Calculated properties

crystal, symmetry, case, functional, remark, result
CdV2Se4, C2/m, -, DFT-PBEsol, -, E_f -0.6 eV per atom
C8H10, Pbca, -4.5% biaxial strain in the (100) plane, DFT (LDA), without LO-TO splitting, highest Γ-point phonon frequency 3338 cm-1